1. B2BaBi2O7 (R32, no. 155): AM05 effective mass of electrons 0.59 m0
2. scandium gallium nitride (Sc5Ga3N8) (Immm, no. 71): PET-OMAD-S (machine-learned potential) wavenumber of the lowest-lying optical phonon at the Brillouin zone centre (negative if imaginary) 94.79 cm-1
3. K2PbSb2 (Ibam): HSE06 computed minimum direct energy gap 0.767 eV
4. intermetallic VMo (Imma, no. 74): MACE-MPA-0 (machine-learned potential) volume 14.7 Å^3/atom
5. rubidium calcium fluoride (Rb2CaF4) (I4/mmm, no. 139): PBE0 incompressibility 37 GPa
6. NiCu2 (I4/mmm), on the lattice of NiAu2: PET-OMat-S (machine-learned potential) (remark: without LO-TO splitting) ω_max(Γ) 141 cm-1
7. intermetallic NbTi2Ru (P4/mmm, no. 123): TM volume 15.8 Å^3/atom
8. Zn2Si (Fm-3m): LDA maximum zone-centre vibrational frequency of the computational cell 330.6 cm-1
9. intermetallic Ru2PtNi (Cmmm, no. 65), +2.4% biaxial strain in the (100) plane: LDA volume 13.3 Å^3/atom
10. intermetallic Hf3Cu (P4/mmm, no. 123), on the lattice of Hf3Pd: r2SCAN ρ_0λ within the basal plane 12.85 10⁻¹⁶ Ω m², product of resistivity and electron mean free path along the c direction 29.28 10⁻¹⁶ Ω m²
11. AsAu2CuSe4 (I-42m, no. 121): r2SCAN N(E) within ~0.2 eV of E_F 0.451 states/eV per atom
12. yttrium scandium copper telluride (YScCu2Te4) (P2/m, no. 10): evGW0@r²SCAN computed minimum direct energy gap 1.487 eV
13. indium antimonide-IV (Cmcm, no. 63): PBEsol wavenumber of the lowest-lying optical phonon at the Brillouin zone centre (negative if imaginary) 17.22 cm-1
14. TiHfZr2 (Cmmm): PBEsol electron-phonon resistivity at 300 K 42.3 micro-ohm cm
15. Si4As7N (R3): HSE06 computed band-gap energy 0.00 eV
16. W2IrRh5 (Amm2): r2SCAN mean separation ⟨d⟩ between rhodium and its 12 closest neighbors 2.712 Å